crystal, space group, system, theory, result
Ba2LaCu2NbO8, "Ima2, No. 46", temperature: 300, Boltzmann equation in r2SCAN+U, "average phonon linewidth-to-frequency ratio at room temperature from the Boltzmann transport equation with r2SCAN+U 2.72 %; proportion of κ_lat due to intermode phonon tunnelling at room temperature (Boltzmann transport, r²SCAN+U) 18.66 %"
Ca6Zn2In, "P-62m, No. 189", -, "r2SCAN+rVV10, harmonic", "minimum optical phonon frequency at q = 0 (r2SCAN, imaginary given as negative) 50 cm-1; frequency of the top phonon branch at Γ at the r2SCAN level, ignoring LO-TO splitting 219 cm-1; lowest cell-doubling phonon frequency (r2SCAN, negative if imaginary) 34 cm-1; r2SCAN imaginary soft-mode frequency (most negative value, 0 if none) 0 cm-1; highest phonon frequency calculated with r2SCAN 220 cm-1; ⟨ω_ph⟩ (r2SCAN) 120 cm-1"